Relaxed structures from a DFT study of interstitial As at the perfect 60° dislocation in Si (Fd-3m)

They can include metastable forms and reference structures, such as a clean host or a free molecule. Learned potentials proposed many of the starting structures, and made any amorphous part.

The defect in the dipole's cell (AsSi576, charge -3), relaxed in r2SCAN:
577
Lattice="18.2425 -18.9558 -1.0481 21.6862 18.9558 0.6063 0 0 15.3992" pbc="T T T"
Si 23.819 -0.403 -0.187
Si 25.964 0.439 -0.19
Si 17.605 -2.764 -0.065
As 30 -1.834 -0.09
Si 19.86 -16.206 0.009
Si 22.131 -15.401 0.021
Si 20.037 -6.722 0.048
Si 22.243 -5.926 0.044
Si 15.459 -3.601 0.005
Si 22.061 -3.561 -0.04
Si 24.255 -2.748 -0.025
Si 15.579 -15.399 0.067
Si 15.683 -13.059 0.135
Si 22.284 -13.04 0.07
Si 24.548 -12.28 0.109
Si 17.881 -12.24 0.088
Si 17.901 -9.886 0.105
Si 24.572 -9.899 0.105
Si 20.106 -9.083 0.08
Si 13.491 -6.841 0.145
Si 26.775 -6.71 0.113
Si 15.631 -5.955 0.085
Si 28.519 -3.559 0.077
Si 11.283 -3.182 0.141
Si 13.54 -9.16 0.175
Si 26.815 -9.11 0.163
Si 29.016 -5.88 0.171
Si 11.34 -9.891 0.343
Si 10.882 -0.932 0.327
Si 32.128 -2.481 0.374
Si 9.116 -6.141 0.482
Si 38.838 -0.436 0.514
Si 32.521 -0.167 0.459
Si 34.721 0.514 0.518
Si 6.9 -6.782 0.605
Si 9.126 -3.854 0.589
Si 35.058 2.818 0.733
Si 4.974 -2.736 0.755
Si 30.803 3.827 0.91
Si 33.034 6.758 0.881
Si 5.432 -0.402 0.967
Si 7.702 0.322 1.032
Si 1.171 0.413 0.973
Si 30.817 6.112 1.006
Si 29.116 0.812 1.129
Si 8.409 2.627 1.131
Si 28.594 9.865 1.143
Si 28.664 3.079 1.342
Si 10.843 3.297 1.339
Si 10.847 5.75 1.294
Si 26.45 6.804 1.336
Si 13.09 9.064 1.312
Si 26.397 9.125 1.308
Si 24.291 13.07 1.349
Si 17.678 5.907 1.432
Si 24.304 5.927 1.397
Si 13.096 6.639 1.357
Si 19.89 6.703 1.432
Si 19.835 9.065 1.401
Si 15.345 9.857 1.376
Si 22.045 9.872 1.377
Si 15.402 12.248 1.375
Si 22.088 12.231 1.396
Si 17.672 13.013 1.415
Si 24.447 15.422 1.418
Si 15.621 2.724 1.494
Si 22.317 2.745 1.542
Si 17.83 3.543 1.514
Si 24.472 3.574 1.475
Si 17.876 15.377 1.468
Si 20.143 16.182 1.479
Si 13.966 -0.459 1.673
Si 20.53 -0.413 1.725
Si 27.194 -0.317 1.746
Si 16.105 0.386 1.661
Si 22.71 0.401 1.73
Si 18.729 -3.57 1.879
Si 14.359 -2.811 1.924
Si 20.907 -2.763 1.869
Si 16.578 -16.244 1.978
Si 18.805 -15.402 1.953
Si 18.955 -13.043 2.005
Si 21.186 -12.239 1.999
Si 21.218 -9.875 2.007
Si 16.799 -9.101 2.037
Si 23.449 -9.087 2.022
Si 16.728 -6.748 2.012
Si 23.394 -6.711 1.985
Si 18.91 -5.929 1.966
Si 25.618 -5.895 2.023
Si 12.348 -3.912 2.045
Si 25.398 -3.516 1.987
Si 27.603 -2.672 2.023
Si 14.6 -12.266 2.071
Si 14.617 -9.93 2.097
Si 27.974 -9.917 2.107
Si 30.223 -6.615 2.132
Si 12.425 -6.195 2.122
Si 32.527 -5.872 2.237
Si 31.254 0.71 2.246
Si 10.234 -9.168 2.307
Si 10.219 -6.867 2.366
Si 32.786 -3.494 2.361
Si 35.091 -2.764 2.387
Si 8.108 -2.944 2.548
Si 35.585 -0.424 2.454
Si 37.838 0.374 2.473
Si 5.852 -5.956 2.553
Si 5.92 -3.626 2.649
Si 33.998 3.619 2.678
Si 10.835 -0.899 2.772
Si 31.791 2.938 2.771
Si 34.078 5.946 2.779
Si 2.21 -0.398 2.902
Si 4.483 0.418 2.939
Si 8.558 -0.66 2.953
Si 4.978 2.749 2.995
Si 29.723 6.821 2.979
Si 29.694 9.125 3.039
Si 7.313 3.476 3.06
Si 7.432 5.863 3.092
Si 27.561 6.028 3.242
Si 9.715 6.607 3.196
Si 11.965 9.908 3.218
Si 25.308 9.932 3.227
Si 12.148 2.627 3.32
Si 14.286 5.876 3.304
Si 16.521 6.686 3.345
Si 23.196 6.722 3.32
Si 16.481 9.064 3.31
Si 23.135 9.076 3.296
Si 18.719 9.851 3.327
Si 18.772 12.217 3.339
Si 25.333 12.261 3.26
Si 21.008 13.022 3.334
Si 25.572 2.786 3.419
Si 14.394 3.493 3.382
Si 21.179 3.554 3.446
Si 27.667 3.701 3.357
Si 21.011 5.911 3.363
Si 21.202 15.379 3.397
Si 23.431 16.225 3.375
Si 12.678 0.305 3.498
Si 18.994 2.746 3.461
Si 17.212 -0.424 3.629
Si 19.377 0.399 3.621
Si 23.917 -0.391 3.682
Si 26.095 0.474 3.67
Si 22.04 -3.558 3.835
Si 17.612 -2.769 3.795
Si 19.871 -16.198 3.867
Si 15.51 -15.442 3.907
Si 22.137 -15.383 3.875
Si 22.296 -13.022 3.922
Si 17.861 -12.258 3.938
Si 20.099 -9.088 3.931
Si 20.035 -6.724 3.898
Si 15.629 -5.96 3.941
Si 22.242 -5.924 3.898
Si 15.468 -3.605 3.851
Si 29.067 -3.319 3.932
Si 11.204 -3.001 3.852
Si 24.232 -2.745 3.868
Si 15.654 -13.087 3.976
Si 24.561 -12.256 3.958
Si 17.891 -9.898 3.956
Si 24.598 -9.867 3.954
Si 26.85 -9.068 4.012
Si 13.503 -6.878 4.049
Si 26.83 -6.647 3.963
Si 29.081 -5.76 4.025
Si 13.544 -9.189 4.055
Si 11.337 -9.909 4.2
Si 31.519 -2.63 4.177
Si 32.108 -0.299 4.2
Si 9.125 -6.096 4.319
Si 34.454 0.404 4.329
Si 6.91 -6.755 4.446
Si 9.119 -3.796 4.41
Si 38.862 -0.443 4.384
Si 5 -2.736 4.624
Si 34.966 2.73 4.567
Si 33.027 6.738 4.741
Si 1.166 0.424 4.827
Si 30.826 3.779 4.775
Si 5.535 -0.414 4.862
Si 30.811 6.078 4.867
Si 7.875 0.3 4.972
Si 8.442 2.633 4.993
Si 28.597 9.89 4.986
Si 10.853 5.753 5.149
Si 26.434 6.847 5.13
Si 26.393 9.16 5.128
Si 10.857 3.303 5.198
Si 24.303 5.934 5.24
Si 13.1 6.638 5.209
Si 13.089 9.061 5.163
Si 15.343 9.858 5.225
Si 22.046 9.871 5.229
Si 15.389 12.25 5.221
Si 24.296 13.065 5.212
Si 15.609 2.725 5.34
Si 28.737 2.972 5.319
Si 24.458 3.579 5.329
Si 17.674 5.904 5.284
Si 19.888 6.7 5.284
Si 19.834 9.064 5.254
Si 22.09 12.231 5.251
Si 17.666 13.009 5.266
Si 17.901 15.369 5.345
Si 24.463 15.42 5.286
Si 20.156 16.178 5.344
Si 22.306 2.751 5.386
Si 17.825 3.538 5.364
Si 13.83 -0.502 5.494
Si 15.997 0.376 5.494
Si 22.709 0.408 5.549
Si 20.542 -0.413 5.557
Si 18.722 -3.575 5.741
Si 20.895 -2.763 5.732
Si 27.256 -0.322 5.672
Si 16.552 -16.246 5.816
Si 18.789 -15.404 5.797
Si 21.185 -12.235 5.848
Si 23.41 -6.7 5.833
Si 18.914 -5.932 5.818
Si 12.271 -3.744 5.807
Si 25.527 -3.504 5.784
Si 14.354 -2.813 5.76
Si 27.79 -2.643 5.834
Si 18.951 -13.045 5.853
Si 14.61 -12.288 5.926
Si 21.224 -9.869 5.856
Si 16.8 -9.103 5.888
Si 23.459 -9.078 5.871
Si 16.734 -6.748 5.863
Si 12.375 -6.069 5.938
Si 25.645 -5.885 5.87
Si 14.63 -9.961 5.957
Si 27.98 -9.908 5.958
Si 30.228 -6.609 5.978
Si 10.237 -9.148 6.148
Si 32.516 -5.869 6.088
Si 32.641 -3.478 6.123
Si 10.209 -6.845 6.206
Si 34.998 -2.763 6.19
Si 31.398 0.644 6.222
Si 35.503 -0.432 6.252
Si 37.786 0.375 6.292
Si 5.871 -5.952 6.408
Si 8.175 -2.944 6.42
Si 29.114 0.869 6.404
Si 5.971 -3.619 6.511
Si 34.027 3.609 6.539
Si 31.835 2.929 6.64
Si 34.087 5.938 6.633
Si 2.195 -0.395 6.736
Si 4.444 0.435 6.75
Si 4.983 2.757 6.839
Si 29.715 6.843 6.819
Si 8.764 -0.719 6.91
Si 7.316 3.495 6.901
Si 7.436 5.878 6.937
Si 29.697 9.145 6.879
Si 9.717 6.617 7.044
Si 27.592 3.878 7.131
Si 27.51 6.162 7.059
Si 23.142 9.076 7.146
Si 11.965 9.914 7.067
Si 25.324 9.909 7.086
Si 25.352 12.247 7.115
Si 12.151 2.595 7.179
Si 14.39 3.482 7.235
Si 14.283 5.867 7.156
Si 21.018 5.91 7.213
Si 16.516 6.683 7.195
Si 23.205 6.723 7.17
Si 16.476 9.061 7.159
Si 18.714 9.847 7.178
Si 18.763 12.212 7.19
Si 20.999 13.017 7.184
Si 23.419 16.229 7.223
Si 18.994 2.746 7.31
Si 25.573 2.787 7.256
Si 21.181 3.551 7.299
Si 21.2 15.372 7.255
Si 17.206 -0.419 7.442
Si 12.743 0.279 7.425
Si 19.384 0.399 7.449
Si 23.825 -0.401 7.514
Si 25.972 0.435 7.507
Si 17.583 -2.764 7.634
Si 19.865 -16.203 7.709
Si 22.136 -15.389 7.721
Si 20.04 -6.723 7.747
Si 22.25 -5.923 7.744
Si 15.442 -3.603 7.704
Si 22.089 -3.558 7.659
Si 24.303 -2.741 7.676
Si 15.518 -15.447 7.767
Si 15.658 -13.094 7.835
Si 22.298 -13.026 7.77
Si 17.862 -12.256 7.788
Si 24.563 -12.257 7.809
Si 17.894 -9.897 7.805
Si 24.603 -9.866 7.805
Si 20.103 -9.086 7.779
Si 13.487 -6.842 7.844
Si 26.843 -6.641 7.817
Si 15.625 -5.955 7.784
Si 29.095 -3.302 7.837
Si 11.283 -3.182 7.841
Si 13.538 -9.16 7.874
Si 26.855 -9.065 7.864
Si 29.097 -5.754 7.883
Si 11.338 -9.89 8.043
Si 10.883 -0.932 8.028
Si 31.552 -2.64 8.066
Si 9.116 -6.139 8.182
Si 38.83 -0.44 8.214
Si 32.256 -0.33 8.151
Si 34.537 0.384 8.219
Si 6.9 -6.781 8.304
Si 9.127 -3.852 8.288
Si 34.983 2.72 8.431
Si 4.987 -2.736 8.453
Si 30.815 3.83 8.603
Si 33.035 6.759 8.581
Si 5.441 -0.403 8.665
Si 7.708 0.323 8.731
Si 1.164 0.417 8.673
Si 30.818 6.118 8.704
Si 8.414 2.628 8.831
Si 28.593 9.868 8.842
Si 29.068 0.9 8.859
Si 28.657 3.15 9.038
Si 10.845 3.298 9.04
Si 10.849 5.75 8.993
Si 26.444 6.813 9.035
Si 13.088 9.061 9.012
Si 26.395 9.132 9.007
Si 24.293 13.065 9.048
Si 17.677 5.906 9.131
Si 24.302 5.927 9.096
Si 13.097 6.638 9.057
Si 19.89 6.701 9.131
Si 19.835 9.062 9.1
Si 15.34 9.861 9.073
Si 22.046 9.868 9.076
Si 22.09 12.225 9.094
Si 15.384 12.255 9.073
Si 17.656 13.013 9.114
Si 24.465 15.416 9.115
Si 15.62 2.723 9.193
Si 22.313 2.746 9.238
Si 17.829 3.543 9.213
Si 24.469 3.574 9.177
Si 17.832 15.378 9.167
Si 20.115 16.181 9.177
Si 13.965 -0.458 9.372
Si 20.527 -0.412 9.419
Si 16.103 0.386 9.36
Si 22.708 0.404 9.426
Si 20.889 -2.764 9.542
Si 27.193 -0.297 9.462
Si 18.795 -15.402 9.643
Si 18.715 -3.573 9.563
Si 25.527 -3.494 9.635
Si 14.352 -2.81 9.626
Si 16.564 -16.251 9.669
Si 18.955 -13.043 9.7
Si 21.187 -12.233 9.694
Si 21.226 -9.868 9.703
Si 16.794 -9.106 9.734
Si 23.461 -9.074 9.719
Si 16.724 -6.752 9.708
Si 23.414 -6.696 9.68
Si 18.904 -5.932 9.66
Si 25.648 -5.878 9.717
Si 12.343 -3.912 9.747
Si 27.782 -2.615 9.71
Si 14.591 -12.275 9.767
Si 14.612 -9.937 9.794
Si 27.979 -9.915 9.808
Si 30.229 -6.62 9.835
Si 12.424 -6.194 9.822
Si 32.516 -5.878 9.949
Si 10.233 -9.166 10.006
Si 32.632 -3.492 10.023
Si 31.198 0.697 9.983
Si 10.218 -6.865 10.066
Si 34.994 -2.77 10.056
Si 35.537 -0.445 10.141
Si 8.112 -2.944 10.25
Si 37.802 0.37 10.154
Si 5.853 -5.957 10.253
Si 5.925 -3.628 10.349
Si 33.983 3.599 10.374
Si 10.837 -0.9 10.474
Si 31.774 2.928 10.473
Si 34.07 5.932 10.476
Si 2.219 -0.4 10.589
Si 4.488 0.421 10.631
Si 8.561 -0.66 10.653
Si 4.984 2.751 10.69
Si 29.722 6.824 10.678
Si 29.694 9.127 10.737
Si 7.316 3.479 10.756
Si 7.436 5.866 10.79
Si 27.555 6.04 10.941
Si 9.717 6.609 10.894
Si 11.965 9.906 10.918
Si 25.309 9.93 10.93
Si 12.149 2.626 11.02
Si 14.287 5.874 11.003
Si 16.521 6.685 11.042
Si 23.197 6.72 11.021
Si 16.48 9.062 11.005
Si 23.136 9.075 10.995
Si 18.718 9.848 11.023
Si 18.769 12.213 11.032
Si 25.335 12.259 10.96
Si 21.007 13.018 11.027
Si 25.571 2.786 11.12
Si 14.394 3.492 11.082
Si 21.179 3.552 11.147
Si 27.661 3.716 11.07
Si 21.011 5.91 11.063
Si 21.216 15.374 11.07
Si 23.44 16.224 11.059
Si 12.68 0.305 11.199
Si 18.994 2.746 11.159
Si 17.212 -0.425 11.326
Si 19.376 0.399 11.318
Si 23.913 -0.388 11.372
Si 26.095 0.474 11.396
Si 15.468 -3.605 11.548
Si 22.031 -3.562 11.478
Si 17.612 -2.769 11.488
Si 24.219 -2.746 11.478
Si 19.87 -16.199 11.552
Si 15.505 -15.444 11.601
Si 22.137 -15.384 11.565
Si 22.295 -13.023 11.616
Si 17.859 -12.259 11.633
Si 20.098 -9.09 11.624
Si 20.032 -6.726 11.589
Si 15.629 -5.96 11.639
Si 22.239 -5.926 11.585
Si 11.205 -3.001 11.558
Si 15.652 -13.089 11.672
Si 24.56 -12.257 11.654
Si 17.89 -9.899 11.651
Si 24.597 -9.869 11.652
Si 26.849 -9.07 11.712
Si 13.503 -6.879 11.748
Si 26.83 -6.65 11.667
Si 29.081 -5.765 11.727
Si 29.058 -3.324 11.717
Si 13.544 -9.189 11.753
Si 11.337 -9.91 11.896
Si 32.096 -0.308 11.937
Si 9.125 -6.096 12.02
Si 31.511 -2.636 11.964
Si 38.865 -0.444 12.05
Si 34.447 0.399 12.033
Si 6.91 -6.756 12.147
Si 9.119 -3.795 12.115
Si 4.999 -2.737 12.32
Si 34.96 2.727 12.266
Si 33.025 6.737 12.436
Si 1.168 0.422 12.506
Si 30.817 3.777 12.482
Si 5.535 -0.414 12.556
Si 30.81 6.075 12.563
Si 7.874 0.299 12.67
Si 8.442 2.632 12.691
Si 28.597 9.889 12.688
Si 10.853 5.751 12.847
Si 26.437 6.843 12.84
Si 26.394 9.156 12.832
Si 10.857 3.302 12.897
Si 24.304 5.934 12.941
Si 13.1 6.636 12.907
Si 13.091 9.057 12.861
Si 15.345 9.853 12.921
Si 22.046 9.871 12.928
Si 15.393 12.242 12.923
Si 22.09 12.231 12.945
Si 24.296 13.064 12.909
Si 15.61 2.723 13.04
Si 28.732 2.945 13.008
Si 24.46 3.58 13.032
Si 17.675 5.903 12.983
Si 19.889 6.7 12.984
Si 19.834 9.063 12.951
Si 17.669 13.006 12.959
Si 17.914 15.366 12.976
Si 24.463 15.419 12.977
Si 20.166 16.176 12.999
Si 22.308 2.75 13.085
Si 17.827 3.537 13.064
Si 13.833 -0.504 13.195
Si 16 0.374 13.195
Si 22.708 0.406 13.247
Si 20.542 -0.414 13.252
Si 18.733 -3.573 13.427
Si 25.359 -3.536 13.414
Si 20.91 -2.763 13.407
Si 27.244 -0.352 13.391
Si 16.564 -16.24 13.505
Si 18.797 -15.406 13.487
Si 18.95 -13.047 13.548
Si 21.182 -12.244 13.544
Si 23.384 -6.721 13.526
Si 18.918 -5.931 13.514
Si 12.277 -3.745 13.509
Si 14.361 -2.814 13.461
Si 27.555 -2.728 13.477
Si 14.618 -12.278 13.623
Si 21.213 -9.879 13.552
Si 16.805 -9.098 13.585
Si 23.444 -9.095 13.567
Si 16.737 -6.745 13.559
Si 12.377 -6.07 13.638
Si 25.606 -5.909 13.558
Si 14.635 -9.954 13.654
Si 27.977 -9.912 13.658
Si 30.234 -6.613 13.674
Si 10.237 -9.151 13.847
Si 32.541 -5.874 13.796
Si 32.817 -3.498 13.788
Si 35.116 -2.768 13.85
Si 10.21 -6.847 13.906
Si 35.555 -0.42 13.936
Si 37.823 0.377 13.971
Si 31.435 0.665 13.954
Si 5.87 -5.952 14.109
Si 8.17 -2.945 14.123
Si 29.138 0.837 14.083
Si 5.964 -3.619 14.212
Si 34.039 3.631 14.237
Si 31.848 2.953 14.349
Si 34.095 5.953 14.329
Si 2.188 -0.395 14.424
Si 4.441 0.431 14.443
Si 4.978 2.755 14.533
Si 29.716 6.839 14.519
Si 8.76 -0.719 14.611
Si 7.313 3.491 14.597
Si 7.432 5.874 14.635
Si 29.698 9.14 14.579
Si 9.716 6.614 14.742
Si 27.609 3.854 14.84
Si 27.517 6.14 14.763
Si 23.141 9.078 14.846
Si 11.969 9.911 14.763
Si 25.325 9.908 14.788
Si 25.351 12.247 14.815
Si 12.151 2.595 14.879
Si 14.391 3.482 14.935
Si 14.283 5.867 14.856
Si 21.019 5.909 14.914
Si 16.517 6.682 14.895
Si 23.205 6.724 14.871
Si 16.478 9.06 14.857
Si 18.715 9.849 14.875
Si 18.768 12.214 14.884
Si 21.003 13.019 14.879
Si 21.192 15.376 14.934
Si 23.414 16.229 14.911
Si 18.998 2.745 15.01
Si 25.578 2.786 14.956
Si 21.184 3.55 15
Si 17.211 -0.42 15.143
Si 12.743 0.278 15.124
Si 19.388 0.397 15.15
